First-principles data

Hg2Zn2SeTe3 (11-20) (P3m1, trigonal), t_film = 4.4 Å by WC (remark: doubtful: it includes the strain energy of another functional's geometry) => γ_surf 0.2 J/m^2
RhAu3Cu4 (100) (C2/m, monoclinic), t_film = 8.0 Å by N12 (remark: doubtful: it includes the strain energy of another functional's geometry) => γ_surf 1.5 J/m^2
Pt3NiAl5 (11-20) (P3m1, trigonal), t_film = 6.2 Å by PET-OMat-S (machine-learned potential) => γ_surf 1.2 J/m^2
BaMn2Bi2 (100) (I4/mmm, tetragonal), t_film = 6.8 Å by r²SCAN (remark: not the ground state; doubtful: it includes the strain energy of another functional's geometry) => γ_surf 0.8 J/m^2
VOF (001) (P4_12_12, tetragonal), t_film = 6.1 Å by MACE-MPA-0 (machine-learned potential) => γ_surf 1.4 J/m^2
La2PtPd (R-3m), (11-20) surface, 8.4 Å film by HSE (remark: doubtful: it includes the strain energy of another functional's geometry) => γ_surf 0.9 J/m^2
In6Ga2Bi (110) (C2/m, monoclinic), t_film = 8.5 Å by r²SCAN (remark: doubtful: it includes the strain energy of another functional's geometry) => γ_surf 0.3 J/m^2
Ba2Se3 (I41md), (110) surface, 8.6 Å film by rev-vdW-DF2 (remark: doubtful: it includes the strain energy of another functional's geometry) => γ_surf 0.5 J/m^2
Ba3Ni2O6 (101) (I4/mmm, tetragonal), t_film = 11.4 Å by BEEF-vdW (remark: doubtful: it includes the strain energy of another functional's geometry) => γ_surf 0.7 J/m^2
Co2Ni2InSb (11-20) (P-6m2, hexagonal), t_film = 6.4 Å by HSE (remark: not the ground state; doubtful: it includes the strain energy of another functional's geometry) => γ_surf 0.9 J/m^2
RhPt2Zn3 (101) (P4/mmm, tetragonal), t_film = 11.4 Å by GGA-PBEsol => γ_surf 2.1 J/m^2
NbCoAl (010) (Pnma, orthorhombic), t_film = 3.9 Å by HSEsol (remark: doubtful: it includes the strain energy of another functional's geometry) => γ_surf 2.4 J/m^2
CoPtNi3 (I4mm), (110) surface, 5.5 Å film by HSE (remark: doubtful: it includes the strain energy of another functional's geometry) => γ_surf 1.6 J/m^2
Cs2SnBr4I2 (100) (I4/mmm, tetragonal), t_film = 11.9 Å by HISS (remark: doubtful: it includes the strain energy of another functional's geometry) => γ_surf 0.1 J/m^2
Co3In2O8 (110) (C2/m, monoclinic), t_film = 4.9 Å by GGA-PBEsol => γ_surf 1.3 J/m^2
MoRhPt (110) (I4mm, tetragonal), t_film = 5.8 Å by r²SCAN => γ_surf 2.8 J/m^2
SrCO3 (110) (Ama2, orthorhombic), t_film = 10.7 Å by DFT-LDA (remark: doubtful: it includes the strain energy of another functional's geometry) => γ_surf 0.4 J/m^2
Sc2Pt4AlGe (010) (Amm2, orthorhombic), t_film = 8.8 Å by optB88-vdW (remark: doubtful: it includes the strain energy of another functional's geometry) => γ_surf 1.8 J/m^2
BaSr2Au6 (P6/mmm), (10-10) surface, 7.1 Å film by N12 (remark: doubtful: it includes the strain energy of another functional's geometry) => γ_surf 0.7 J/m^2
TiMoSi4 (C2/m), (110) surface, 10.1 Å film by PET-OMAD-S (machine-learned potential) => γ_surf 1.8 J/m^2
SrPt2GaGe (100) (P4/nmm, tetragonal), t_film = 8.6 Å by TM (remark: doubtful: it includes the strain energy of another functional's geometry) => γ_surf 1.1 J/m^2
Al4PAs3 (11-20) (P3m1, trigonal), t_film = 9.9 Å by HSE => γ_surf 0.8 J/m^2
YAgSe2 (P-3m1), (11-20) surface, 12.1 Å film by DFT-LDA (remark: doubtful: it includes the strain energy of another functional's geometry) => γ_surf 0.7 J/m^2
RbCeSe2 (R-3m), (11-20) surface, 4.3 Å film by MS1 => γ_surf 0.4 J/m^2
Bi4SeTe5 (010) (C2/m, monoclinic), t_film = 8.7 Å by HSE (remark: doubtful: it includes the strain energy of another functional's geometry) => γ_surf 0.2 J/m^2
CuZn3Ga (010) (Cmcm, orthorhombic), t_film = 23.0 Å by HSE (remark: doubtful: it includes the strain energy of another functional's geometry) => γ_surf 1.0 J/m^2
MgPt2Ga (10-10) (P6_3/mmc, hexagonal), t_film = 11.0 Å by r2SCAN+SOC (remark: doubtful: it includes the strain energy of another functional's geometry) => γ_surf 1.7 J/m^2
TiCoNiZn (110) (F-43m, cubic), t_film = 6.1 Å by GGA-PBEsol => γ_surf 2.2 J/m^2
BaMg2Ag2Ga2 (R-3m), (10-11) surface, 7.8 Å film by optPBE-vdW (remark: doubtful: it includes the strain energy of another functional's geometry) => γ_surf 0.9 J/m^2
Fe3SnGe (10-11) (R-3m, rhombohedral), t_film = 4.2 Å by r²SCAN (remark: doubtful) => γ_surf 1.2 J/m^2
tetragonal HfO2 (101), t_film = 8.8 Å by GGA-PBEsol => γ_surf 1.2 J/m^2
MgNi2Cu3 (R-3m), (0001) surface, 6.3 Å film by r2SCAN+rVV10 => γ_surf 1.5 J/m^2